At the r2SCAN+rVV10 level, a free-standing (110) film of 10 cation layers cut from rock salt (Fm-3m) ZnO (2×2 cell, with 5 H2O taken up on each face per 51 Å² cell) (remark: not checked against measurements) shows a mean cation–OH bond distance for 2-fold coordinated OH at the surface of 2.01 Å, an average Bader charge per surface OH group with 2 cation neighbors of -0.68 e, a mean cation–OH bond distance for 4-fold coordinated OH at the surface of 2.14 Å, an average Bader charge per surface OH group with 4 cation neighbors of -0.68 e and an avg. Bader charge of surface H₂O (no cation bonds) of -0.02 e.
According to rev-vdW-DF2, the reaction TiCpCl3* → TiCpCl2* + Cl* on Al-terminated γ-TiAl(110) precovered with 17.5 Al per nm² (1.37 nm² cell) (remark: this method missed its lab check on clean surfaces' barriers; an adsorbed state may be short-lived) has an Ea from the adsorbed reactant of 0.05 eV.
At the LAK on r2SCAN geometries level, a Zn atom (bonded to 4 O; 3.74 Å from the defect) at an O vacancy with one H 2.2 Å away (charge -1; as H on metal; the missing O was bonded to 3 In and 1 Ga; the metals nearest to the vacant site are Ga at 1.6 Å, In at 2.2 Å, In at 2.5 Å, In at 2.5 Å and Ga at 3.4 Å) in amorphous InGaZnO_x (In/Ga/Zn molar ratio 2/1/2) (remark: such values missed their lab check; a learned potential made the glass; it may ionize in a larger cell; metals trap two of the electrons, and in HSE06 such forms are almost never as stable as charge +1) shows a ⁶⁷Zn quadrupole coupling constant (C_Q) of 16.6 MHz.
According to LAK on r2SCAN geometries, an O atom (bonded to 3 Ga; 2.13 Å from the defect) at an O vacancy with two H 4.0 and 5.8 Å away (charge +2; as one H on metal and a hydroxyl; the missing O was bonded to 3 Ga; the metals nearest to the vacant site are Ga at 2.1 Å, Ga at 2.2 Å, Ga at 2.6 Å, Ga at 2.8 Å and Ga at 3.0 Å) in amorphous In-Ga oxide (In:Ga = 1:5) (remark: such values missed their lab check; a learned potential made the glass; includes a lasting rearrangement of the glass) has a nuclear quadrupole coupling constant C_Q of ¹⁷O of 3.52 MHz.
At the HSE06-D3(BJ)//r2SCAN+rVV10 level, the reaction GeH3SiH3(g) + H* → SiH3* + GeH4(g) (exchange with a surface group; the molecule's Si atom gives one of its own H atoms to the leaving group, and takes the surface's) at a surface Ge atom next to Si on H-saturated Si(001)-(2×1) surface (2.36 nm² surface cell) (remark: its k-points omit Γ, so the gap may be too wide) shows a computed gap between the highest occupied and lowest unoccupied levels of the unreacted thin slab (surface states included) of 2.42 eV, an E_HOMO (slab, vs. vacuum, before reaction) of -5.61 eV, a lowest unoccupied energy level of the starting slab with respect to vacuum of -3.20 eV, a computed gap between the highest occupied and lowest unoccupied levels of the thin slab at the transition state (surface states included) of 2.40 eV, a computed post-reaction bandgap of the thin slab with surface states included and any volatile product desorbed of 2.42 eV and a highest occupied level of the slab relative to the vacuum level after the reaction and removal of any gaseous product of -5.62 eV.
At the LAK on r2SCAN geometries level, an O atom (neighbours In at 2.08 Å (which has 4 O), In at 2.09 Å (4 O), In at 2.18 Å (6 O); 2.89 Å from the defect) at an O vacancy with one H 3.4 Å away (charge 0; as H on metal; the missing O was bonded to 2 In and 1 Ga; the metals nearest to the vacant site are In at 2.0 Å, In at 2.1 Å, In at 3.4 Å, In at 3.5 Å and In at 3.7 Å) in indium gallium oxide (amorphous, 3 In per 1 Ga) (remark: a learned potential made the glass; this form is never the stable one in HSE06) shows a s contribution to the local spin moment in the PAW sphere of 0.011 electrons and an on-site p spin magnetisation within the PAW radius of 0.131 electrons.
At the HSE06 ΔSCF on r2SCAN+rVV10 geometries level, an N atom (bonded to 2 C and Ta) of intact adsorbed Ta(NtBu)(NEt2)3 on bare α-Al2O3(0001) (coverage 0.73 per nm²) (remark: its lab check passed, but had no case like this; partly dissociated, with a bond stretched by over 18%) shows an EB(N 1s) (adsorbate-free surface E_vac = 0, calibrated to one experimental line) of 403.27 eV.
According to RPBE//rev-vdW-DF2, the reaction O2* → 2 O* on Rh(211) precovered with 1.7 (EtCp) per nm² (1.78 nm² cell) (remark: not checked against measurements; it may split as it lands) has a ΔrE for separately adsorbed species of -2.63 eV.
At the hybrid DFT (HSE06) level, boron incorporated on the silicon sublattice neighboring phosphorus incorporated on the silicon sublattice in HfSiO₄ [I4₁/amd, tetragonal] (lowest formation energy configuration for each q) (remark: the supercell may bias an open shell's anisotropy; not checked against measurements) shows a change in formation energy per unit tensile biaxial strain in the (001) plane for charge state +1 with the Fermi level at the valence band maximum of 39 meV/%, a rate of change of the formation energy with uniaxial-stress tensile strain along [100], q = +1, Fermi energy at the valence band edge, lowest value over orientations of -13 meV/% and an upper limit over orientations of the formation energy vs. tensile strain slope, uniaxial stress along [100], charge +1, Fermi energy at the valence band edge of 50 meV/%.
At the rev-vdW-DF2 level, the reaction Al(N(CH3)2)2(EtCp)* → Al(N(CH3)2)2* + (EtCp)* on Al-terminated NiAl(100) (remark: this method missed its lab check; an adsorbate's ring lies on the surface, and has nearly left its metal; the barrier may be far too high, as the path may not begin at the reactant's lowest pose; an earlier saddle may be higher; no saddle was found on the path) shows a ΔE_max of the proposed path vs. adsorbed reactant of 0.52 eV.
At the hybrid DFT (HSE06) level, As_Si near the Si₄O₅N₂/Si(001) interface (1.6 Å deep in the a-Si₄O₅N₂ layer measured from interface 2, bonded to 1 N and 3 O) (remark: one site in one model; includes a wider rearrangement of the stack; not converged with the cell's size; this method missed its lab check) shows a Hubbard U of the defect level, U_eff, with q = 0 as the middle charge state of 0.48 eV.
At the HSE06 on r2SCAN+rVV10 geometries level, polar orthorhombic (Pca21) Hf0.5Zr0.5O2 with La on 12.5% of the cation sites and compensating vacancies on 3.12% of the O sites ((001) film at 0% biaxial strain, one quasi-random Hf14Zr14La4O62 cell, lowest unconstrained path found for polarization reversal in 32 formula units) (remark: not checked against measurements; the saddle is unconfirmed) shows a barrier height for polarization switching of 64.6 meV per formula unit.